CeCuGe [P63/mmc], neutral Ce vacancy, 24-atom cell by PBEsol+SOC → N(E) within ~0.4 eV of E$_F$ 2.617 states/eV per atom, net magnetic moment of the simulation cell (spin only) 3.684 Bohr magnetons, largest local spin magnetic moment μ$_{spin}$ 0.537 Bohr magnetons, maximum magnitude of the site-projected orbital moment 0.525 Bohr magnetons
WIrO$_6$ [No. 225] by r2SCAN+rVV10 → N(E) within ~0.4 eV of E$_F$ 0.511 states/eV per atom
HfNi$_2$Si$_2$ [No. 139] by HSE06 hybrid DFT → N(E) within ~0.4 eV of E$_F$ 0.351 states/eV per atom
Ba$_2$IrCu [No. 160], neutral copper on the iridium site (Cu$_\text{Ir}$), 28-atom cell by r2SCAN+rVV10 → N(E) within ~0.4 eV of E$_F$ 0.641 states/eV per atom
NiCu2 [P-3m1], neutral B interstitial, 27-atom cell by HSE06 hybrid DFT → N(E) within ~0.4 eV of E$_F$ 0.372 states/eV per atom
Hf3N [R-3c] by r2SCAN+SOC → N(E) within ~0.4 eV of E$_F$ 0.596 states/eV per atom
ScZn$_2$ [No. 194] by DFT (PBEsol) → N(E) within ~0.4 eV of E$_F$ 0.844 states/eV per atom
Ba$_3$SrMg$_8$ [No. 156], neutral missing magnesium atom (v$_\text{Mg}$) (site 1 of 4), 36-atom cell by r2SCAN meta-GGA → N(E) within ~0.4 eV of E$_F$ 0.776 states/eV per atom
A15 Nb$_3$In, gold atom occupying an indium lattice site (Au$_\text{In}$), 25% Au by r2SCAN+SOC → N(E) within ~0.4 eV of E$_F$ 1.179 states/eV per atom
CaAgAl$_6$ [No. 123], neutral aluminum on the calcium site (Al$_\text{Ca}$), 32-atom cell by r2SCAN+rVV10 → N(E) within ~0.4 eV of E$_F$ 0.254 states/eV per atom
Y2Co12P7 [P-6] by r2SCAN+rVV10 → N(E) within ~0.4 eV of E$_F$ 0.425 states/eV per atom, spin polarization P close to the Fermi level 12.25 %, largest local spin magnetic moment μ$_{spin}$ 1.447 Bohr magnetons
FeSi-type TcSi, neutral silicon on the technetium site (Si$_\text{Tc}$), 32-atom cell by OFR2 → N(E) within ~0.4 eV of E$_F$ 0.630 states/eV per atom
WPt$_9$In$_2$ [No. 123] by DFT (PBEsol) → N(E) within ~0.4 eV of E$_F$ 0.522 states/eV per atom
Hf$_4$InGa [No. 124], neutral indium on the gallium site (In$_\text{Ga}$), 24-atom cell by r2SCAN+rVV10 → N(E) within ~0.4 eV of E$_F$ 0.910 states/eV per atom
Nb$_5$Ge$_2$Sb [No. 69], cadmium atom occupying an antimony lattice site (Cd$_\text{Sb}$), 1 in 4 by TM → N(E) within ~0.4 eV of E$_F$ 0.502 states/eV per atom
Sr2Au4Al3Ge [P-4m2], neutral Al-on-Ge antisite, 40-atom cell by r2SCAN+SOC → N(E) within ~0.4 eV of E$_F$ 0.394 states/eV per atom
Y$_3$Pd$_2$Mg [No. 123] by DFT (PBEsol) → N(E) within ~0.4 eV of E$_F$ 0.779 states/eV per atom, G$_{Hill}$ 25.00 GPa, polycrystalline Young's modulus (Hill) 66.38 GPa, elastic constant C$_{11}$ 111.1 GPa, elastic constant C$_{12}$ 60.66 GPa, elastic constant C$_{13}$ 54.09 GPa
Ti$_2$SiAs$_3$ [No. 115], neutral oxygen in an interstitial position (O$_\text{i}$), 24-atom cell by HSE06 hybrid DFT → N(E) within ~0.4 eV of E$_F$ 0.266 states/eV per atom
Sc$_4$ZnPt$_7$ [No. 1], close pair by r2SCAN meta-GGA → N(E) within ~0.4 eV of E$_F$ 0.337 states/eV per atom
Ni$_{10}$Sn$_3$ [No. 176], indium atom occupying a tin lattice site (In$_\text{Sn}$), 1 in 6 by MS0 → N(E) within ~0.4 eV of E$_F$ 1.137 states/eV per atom
HfTi2NbN4 [P4mm], Fe substituting for Ti (site 1 of 2), 1 in 8 by r2SCAN meta-GGA → N(E) within ~0.4 eV of E$_F$ 0.390 states/eV per atom, spin polarization P close to the Fermi level -5.88 %, net magnetic moment of the simulation cell (spin only) 3.304 Bohr magnetons, largest local spin magnetic moment μ$_{spin}$ 3.291 Bohr magnetons
IrIn$_8$O$_8$ [No. 139] by r2SCAN+D3(BJ)-ATM → N(E) within ~0.4 eV of E$_F$ 0.265 states/eV per atom, spin polarization P close to the Fermi level -24.73 %, largest local spin magnetic moment μ$_{spin}$ 0.046 Bohr magnetons
Zr$_3$TiN$_4$ [No. 139], carbon atom occupying a nitrogen lattice site (C$_\text{N}$) (next to 1 Ti and 5 Zr), 1 in 16 by BEEF-vdW → N(E) within ~0.4 eV of E$_F$ 0.404 states/eV per atom
La$_2$Ag$_3$InAl$_4$ [No. 115], cadmium atom occupying a silver lattice site (Cd$_\text{Ag}$) (5-fold site), 1 in 12 by HSE06 hybrid DFT → N(E) within ~0.4 eV of E$_F$ 0.364 states/eV per atom
BaYZn$_2$Ge$_2$ [No. 194], neutral hydrogen in an interstitial position (H$_\text{i}$), 36-atom cell by SG4 → N(E) within ~0.4 eV of E$_F$ 0.463 states/eV per atom
Zr2Pt2GaAl [P-6m2] by r2SCAN meta-GGA → N(E) within ~0.4 eV of E$_F$ 0.636 states/eV per atom
Y$_2$Sn$_3$Sb [No. 141], neutral yttrium on the tin site (Y$_\text{Sn}$) (12-fold site), 24-atom cell by DFT (PBEsol) → N(E) within ~0.4 eV of E$_F$ 0.487 states/eV per atom
TaAg$_2$Pt$_2$ [No. 8] by r2SCAN meta-GGA → N(E) within ~0.4 eV of E$_F$ 0.357 states/eV per atom, G$_{Hill}$ 72.83 GPa, polycrystalline Young's modulus (Hill) 193.6 GPa, mixing energy relative to TaAg$_4$ and TaPt$_4$ in the I4/m structure -168.8 meV per atom, Poisson's ratio (Hill) 0.329, longitudinal wave velocity of the polycrystalline aggregate 4.214 km/s
Sn4S3SeTe4 [Cm], neutral Se vacancy, 48-atom cell by DFT (PBEsol) → N(E) within ~0.4 eV of E$_F$ 0.370 states/eV per atom
CaLaCo$_4$Ge$_4$ [No. 123] by rMS-RPBEl → N(E) within ~0.4 eV of E$_F$ 0.597 states/eV per atom
Sr2Ag5Al3 [C222], Li substituting for Ag (site 4 of 4), 1 in 15 by mBEEF → N(E) within ~0.4 eV of E$_F$ 0.320 states/eV per atom
Ru$_3$Co$_3$Ge$_2$Si$_4$ [No. 38], neutral missing ruthenium atom (v$_\text{Ru}$) (next to 2 Co, 4 Ge, 4 Ru and 4 Si), 36-atom cell by optB88-vdW → N(E) within ~0.4 eV of E$_F$ 0.540 states/eV per atom, spin polarization P close to the Fermi level 2.84 %, net magnetic moment of the simulation cell (spin only) 5.035 Bohr magnetons, largest local spin magnetic moment μ$_{spin}$ 0.672 Bohr magnetons